Simulation summary

amorphous InGaZnO_x (In/Ga/Zn molar ratio 2/1/1), O atom (bonded to 4 In at 2.14 to 2.55 Å), quenched structure 4, no defects by LAK on r2SCAN geometries (remark: such values missed their lab check; a learned potential made the glass) → ¹⁷O NMR quadrupolar coupling parameter C_Q 2.54 MHz